DFT results

Crystal  Case  Theory  Remark  Final-state (screening) part of the Zn 2p3/2 shift (relative to the substrate's own line) [eV]
ZnO(0001) (wurtzite, hydroxylated, 5.6 bridging OH/nm²)  surface Zn atom (bonded to 4 O, and to O of the adsorbate; 1.1 Å below the adsorbate-free surface's top heavy atom; one of 2 alike) beside the adsorbed product of the step OH* + MeOH → OMe* + H2O, surface coverage 0.92 nm⁻²  r²SCAN ΔSCF on r²SCAN+rVV10 geometries  the slab has an unscreened polarization field; the product may have lower forms  0.32